Compound & Symmetry & System & Functional & Remark & Result \\
\hline
RbKZnTe & F-43m & - & optB88-vdW & without LO-TO splitting & highest-frequency Γ mode without LO–TO splitting 103 cm-1 \\
monoclinic Bi₆S₂Te₇ & #12 & -1.5% (100) biaxial strain & GFN1-xTB (tight binding) & - & atomic volume 28.1 Å^3/atom \\
cubic ReNi₇ & #225 & - & TM & doubtful & E_f 0.08 eV/atom \\
trigonal TiMoTaC₃ & #156 & under 16 GPa & HSE06 & - & atomic volume 9.9 Å^3/atom \\
rhombohedral Ga₅NAs₂Sb₂ & #160 & - & r2SCAN+SOC & doubtful: it includes the strain energy of another functional's geometry & E_f -0.11 eV/atom \\
trigonal Ga₂Al₂NP₃ & #156 & - & GFN1-xTB (tight binding) & - & atomic volume 19.7 Å^3/atom \\
monoclinic ordered Sn₀.₂₅Ge₀.₇₅O₂ & #12 & +2% [100] uniaxial strain, lateral dimensions fixed & HSE06@PBE & - & calculated VBM–CBM gap 2.92 eV \\
rhombohedral La₂PbSnO₆ & #146 & - & r2SCANh & - & calculated VBM–CBM gap 3.83 eV \\
Gd2Zn2In & P4/mbm & - & MACE-MPA-0 (machine-learned potential) & - & lowest zone-center optical phonon frequency (negative if imaginary) 54.15 cm-1 \\
HfSn4S4Se6 & P3m1 & +2% biaxial strain in the (0001) plane, other dimensions held & r2SCAN+D3(BJ) & - & energy at which optical absorption first reaches 10 per micrometre 2.090 eV; reflectance (589 nm) 31.71 %; optical constant n at 589 nm 3.505; k (589 nm) 0.485; optical constant n at 193 nm 2.109; k (193 nm) 2.541 \\
Ni4Co2AuIn3 & Pm & +0.75% biaxial strain in the (001) plane & PBEsol+DMFT & - & largest long-lived d-shell local moment in the paramagnetic state 1.676 μ_B; largest instantaneous d-electron local moment 1.891 μ_B \\
hexagonal SrFe₂HfO₆ & #187 & - & PBEsol & - & atomic volume 13.5 Å^3/atom \\
eta2-AlCu & - & +1.5% (001) biaxial strain & LDA & - & density of states N(E) averaged over approximately EF ± 0.2 eV 0.212 states/eV per atom \\
hexagonal Nb₃AlN₂ & #194 & -3% (0001) biaxial strain, out-of-plane dimension fixed & LDA & - & density of states N(E) averaged over approximately EF ± 0.4 eV 0.628 states/eV per atom \\
monoclinic CmS₂ & #11 & - & r2SCAN & - & largest single-site spin moment (m_max) 6.726 μ_B \\
orthorhombic Ti₃Co₂Si₃ & #63 & - & PBEsol & - & density of states N(E) averaged over approximately EF ± 0.4 eV 0.789 states/eV per atom \\